Calculated properties

Within r2SCAN, Ag3InHfO5 (space group P2/c) is found to have a mass per unit volume of 7.76 g/cm3 and a cohesion energy of 4.80 eV per atom. Within diffusion Monte Carlo on cohesion (with LDA's fixed nodes, against r2SCAN), antifluorite Li2S (space group Fm-3m) is found to have a DMC correction to E_coh of 0.04 eV per atom.